Formula  Space group  System  Theory  Remark  Electron band mass [mₑ]
MgZnHf2O6  R3  -  DFT-LDA  doubtful  1.57
AlIn6P5As2  R3m  -  DFT (PBEsol)  -  0.04
WSnO5  I4mm  keeping the TiWO5 lattice  r2SCAN meta-GGA  doubtful  1.09
CuAu-I Al0.5Ga0.5As  -  -  DFT (PBE)  -  0.06
Al2In2P3As  R3m  -3.6% (0001) biaxial strain  DFT (PBE)  -  0.27
Zn5HgSe6  Pm  -  r2SCAN meta-GGA  -  0.10
tetragonal PTO  -  +1.6% (110) biaxial strain, out-of-plane dimension fixed  PBE+U  doubtful  1.05
SnHfSr2O6  C2/m  -  mBJ  -  0.52
NiTiGe half-Heusler  -  -  DFT-LDA  -  0.90
LiNbO3 (LN)  C2/m  -0.75% (010) biaxial strain  DFT-LDA  doubtful  3.53
LiScH2F2  R3m  -  optB88-vdW  doubtful  3.81
VTa3O10  Amm2  +1.6% (001) biaxial strain  DFT (PBEsol)  doubtful  1.22